compound & space group & case & theory & remark & surface energy σ [J m⁻²] \\
\hline
LiCrN$_{2}$ & I$\bar{4}$2d & (213) slab & r2SCAN meta-GGA & - & 1.25 \\
Si$_{5}$As$_{2}$ & C2/m & (100) slab & r2SCAN meta-GGA & - & 0.92 \\
Ti$_{3}$AlN & Cmcm & (131) slab & r2SCAN meta-GGA & - & 2.34 \\
NaVCl$_{6}$ & C2/c & (110) slab & r2SCAN+rVV10 & may be polar & 0.19 \\